| Crystal | Space group | Case | Theory | Remark | Surface energy [J/m²] |
|---|---|---|---|---|---|
| RbPS₃ | Immm | (110)-oriented surface, 10.7 Å film | HSE06 | - | 0.1 |
| Cs₂TeCl₄Br₂ | I4/mmm | (100)-oriented surface, 15.1 Å film | r2SCAN | - | 0.1 |
| K₂NiCl₄ | I4/mmm | (100)-oriented surface, 11.8 Å film | PBEsol | doubtful: the cells may be in different spin or electronic states, so their differences needn't come from the stated change | 0.2 |
| Rb₂HgGeSe₄ | I4̄2m | (001)-oriented surface, 13.8 Å film | r2SCAN | - | 0.6 |